Calculated properties

Formula & Symmetry & Case & Functional & Remark & Defect formation enthalpy ΔH$_f$ [eV] \\
\hline
IrSc$_6$O$_{12}$ & R$\bar{3}$, rhombohedral & neutral H interstitial defect, 38-atom supercell, elemental reference states & r²SCAN+rVV10 & - & -0.7 \\
In7GaP3As5 & P1 & neutral P vacancy (site 1 of 3), 32-atom cell, from the pure elements & PBEsol & - & 2.4 \\
Sn$_3$GeO$_8$ & Immm, orthorhombic & neutral Ge antisite on the Sn site (site 1 of 2), 24-atom supercell, elemental reference states & r2SCAN & doubtful & 0.6 \\
TiPt4Pd3Si8 & Pm & neutral Si vacancy (site 2 of 8), 32-atom cell, from the pure elements & LDA & doubtful: it includes the strain energy of another functional's geometry & 1.7 \\
AgLaOSe & P4/nmm, tetragonal & neutral missing Ag atom, 32-atom supercell, elemental reference states & HSE06 & doubtful: it includes the strain energy of another functional's geometry & 1.1 \\
Ga$_3$Sc$_2$YN$_6$ & C2/m, monoclinic & neutral missing Ga atom (site 1 of 2), 36-atom supercell, elemental reference states & PBEsol & doubtful & 5.6 \\
Al$_5$W$_2$ & P4/mbm, tetragonal & neutral missing Al atom (site 2 of 2), 42-atom supercell, W-rich conditions & r2SCAN & doubtful: a label or description may not fit the structure that was computed & 1.8 \\
Al$_6$Cu$_2$CoRu & P3m1, trigonal & neutral missing Cu atom (next to 8 Al and 3 Ru), 40-atom supercell, elemental reference states & r²SCAN+SOC & - & 1.6 \\
SnGeSi$_4$N$_8$ & I$\bar{4}$, tetragonal & neutral Ge antisite on the Si site, 28-atom supercell, elemental reference states & PBEsol & - & 2.5 \\
BaPd2Bi3 & R-3m & neutral Pd vacancy (next to 6 Bi), 24-atom cell, from the pure elements & PBEsol & - & 1.4 \\
Mo$_2$MgSi$_2$ & P4/mbm, tetragonal & neutral missing Mo atom, 30-atom supercell, elemental reference states & LDA & doubtful: it includes the strain energy of another functional's geometry & 2.0 \\
PtSn$_2$HfS$_8$ & P3m1, trigonal & neutral Sn antisite on the S site (site 7 of 8), 36-atom supercell, elemental reference states & SevenNet-l3i5 (machine-learned potential) & doubtful: it includes the strain energy of another functional's geometry & 1.2 \\
Sn$_2$Pb$_8$S$_5$Se$_5$ & P$\bar{1}$, triclinic & neutral S antisite on the Se site (site 1 of 3), 40-atom supercell, elemental reference states & PET-MAD-S 1.6 (machine-learned potential) & - & 0.0 \\
AlNiCoNb & F$\bar{4}$3m, cubic & neutral missing Nb atom, 32-atom supercell, elemental reference states & HSE06 & doubtful: it includes the strain energy of another functional's geometry & 2.5 \\
Sr4ScTi3O12 & Im-3m & neutral Sc-on-Ti antisite, 40-atom cell, from the pure elements & optPBE-vdW & doubtful: it includes the strain energy of another functional's geometry & 2.2 \\
YScIn2N4 & Cmmm & neutral Y vacancy, 32-atom cell, from the pure elements & HSE06 & doubtful: it includes the strain energy of another functional's geometry & 10.4 \\
Rb3NaRu2O8 & P-3m1 & neutral O vacancy (2-fold site), 42-atom cell, from the pure elements & N12 & doubtful: it includes the strain energy of another functional's geometry & 2.1 \\
V6RhGa & Pm-3 & neutral Rh vacancy, 32-atom cell, from the pure elements & PET-OMat-S (machine-learned potential) & - & 4.0 \\
MoW$_3$ & P4/mmm, tetragonal & neutral Mo antisite on the W site (next to 4 Mo and 4 W), 32-atom supercell, W-rich conditions & r²SCAN+rVV10 & doubtful: it includes the strain energy of another functional's geometry & 0.0 \\
RhCo2Pt & P4/mmm & neutral Rh vacancy, 32-atom cell, from the pure elements & PBEsol & - & 1.9 \\
TiGeO$_4$ & I4$_1$md, tetragonal & neutral missing Ti atom, 48-atom supercell, elemental reference states & r²SCAN-L & doubtful: it includes the strain energy of another functional's geometry & 15.3 \\
KCuSe & P63/mmc & neutral Se vacancy, 24-atom cell, from the pure elements & r2SCAN & - & 4.7 \\
SnV$_2$Ti & P4$_2$/mmc, tetragonal & neutral vanadium antisite on the Ti site, 32-atom supercell, elemental reference states & OFR2 & doubtful: it includes the strain energy of another functional's geometry & 0.1 \\
GaIr$_4$Mn$_3$ & Pmmm, orthorhombic & neutral missing Ga atom, 32-atom supercell, elemental reference states & PBEsol & doubtful & 3.2 \\
Zr4FeCo & I422 & neutral Co-on-Fe antisite, 24-atom cell, from the pure elements & HSE06 & doubtful: it includes the strain energy of another functional's geometry & -1.0 \\
Ga$_8$InAg$_6$ & R$\bar{3}$, rhombohedral & neutral Ga antisite on the Ag site, 30-atom supercell, elemental reference states & PBEsol & doubtful & 0.2 \\
Bi$_2$Ba$_4$O & P2$_1$/m, monoclinic & neutral missing Bi atom (11-fold site), 28-atom supercell, elemental reference states & PBEsol & - & 3.0 \\
SnGeSi$_4$ & P$\bar{3}$m1, trigonal & neutral Ge interstitial, 36-atom supercell, elemental reference states & rev-vdW-DF2 & doubtful: it includes the strain energy of another functional's geometry & 3.0 \\
Y8Si5As & I-4 & neutral Si vacancy (site 2 of 2), 28-atom cell, from the pure elements & PET-OMAD-S (machine-learned potential) & - & 2.5 \\
AlZnLa & Pnma, orthorhombic & neutral missing Al atom, 24-atom supercell, elemental reference states & r2SCAN & - & 1.8 \\
SnGaMg$_6$ & P4/mmm, tetragonal & neutral Ga antisite on the Mg site (next to 4 Ga and 8 Mg), 32-atom supercell, elemental reference states & PBEsol & - & -0.2 \\
AlAg$_2$ & P$\bar{6}$2m, hexagonal & neutral Al antisite on the Ag site (12-fold site), 27-atom supercell, Al-rich conditions & PBEsol & - & 0.4 \\